Computed values

We ran mBEEF on Ti2NbVPt12 (I4/mmm) (remark: doubtful: the cell isn't fully relaxed) and found that its density of states within about 0.4 eV of the Fermi level is 0.655 states/eV per atom, its spin polarisation near the Fermi level is 46.01 %, its largest spin moment on one atom is 2.021 μB and its energy of mixing from TiVPt6 and TiNbPt6 in the P4/mmm structure is -5.907 meV/atom.